SevenNet-l3i5 (machine-learned potential) run on GeScSbS4 [I-4m2] finished: formation enthalpy = -0.7 eV per atom
DFT (PBEsol) run on TiNbSe4 [R-3m] finished: formation enthalpy = -0.6 eV per atom
DFT (PBEsol) run on NbAs2 [C2/m] (remark: doubtful: it includes the strain energy of another functional's geometry) finished: formation enthalpy = -0.6 eV per atom
optB88-vdW run on Zn2SSe [P-4m2] finished: formation enthalpy = -0.8 eV per atom
SevenNet-l3i5 (machine-learned potential) run on LiPbBr3 [Pm-3m] finished: formation enthalpy = -0.9 eV per atom
DFT (PBEsol) run on Pb2NbSnO6 [I4mm] finished: formation enthalpy = -1.8 eV per atom
PBE+D3(BJ) run on MgSnAs2 [R3m] finished: formation enthalpy = -0.2 eV per atom
DFT (PBE) run on NiGe2 [P-3m1] finished: formation enthalpy = 0.0 eV per atom
RPBE run on TaNbP2 [P-6m2] finished: formation enthalpy = -0.9 eV per atom
DFT (PBE) run on TiSiC2 [R3m] finished: formation enthalpy = -0.1 eV per atom
r2SCAN meta-GGA run on CsVAs2Te7 [C2] (remark: doubtful: it includes the strain energy of another functional's geometry) finished: formation enthalpy = -0.3 eV per atom
DFT (PBE) run on W13Co7Ni6 [R-3m] finished: formation enthalpy = 0.0 eV per atom